Calculated properties

DD-r²SCANH predicts that LiNbO3-type MgTiO3 in R3c has a minimum direct energy gap less the fundamental gap with the dielectric-dependent hybrid DD-r²SCANH of 0.20 eV.

isotropic Eliashberg theory in r²SCAN gives Al2Mo3Si4 in C222 (spin-orbit: if heavy) an isotropic Eliashberg T_c of 0.4 K.

vdW-DF-cx predicts that La4P2Cl3 in P-3m1 has a calculated energy band gap of 0.00 eV.

r²SCAN gives the (311) surface of Y2MgSe4 in Fd-3m a surface formation energy of 0.68 J/m².